Computed values

r2SCAN+rVV10 gives C5H6MnN8 (space group Fdd2) a formation energy of 0.1 eV/atom. r2SCAN+rVV10 gives Ca4Te3Br2 (space group C2/m, No. 12) a formation energy of -2.0 eV/atom. DFT-r2SCAN predicts that Zr5Ge2Bi2 (space group Cmce) has a formation energy of -0.7 eV/atom. DFT-r2SCAN gives Ba3Mg4Ag4 (space group Immm, No. 71) a formation energy of -0.2 eV/atom. r2SCAN+rVV10 predicts that BaAuScSe3 (space group Cmcm, No. 63) has a formation energy of -1.6 eV/atom. DFT-r2SCAN gives GdSiBO5 (space group P31, No. 144) a formation energy of -3.2 eV/atom. DFT-r2SCAN predicts that InRhF6 (space group R-3, No. 148) has a formation energy of -2.3 eV/atom. DFT-r2SCAN gives Sr4Rh3Zn (space group Pmm2, No. 25) a formation energy of -0.3 eV/atom.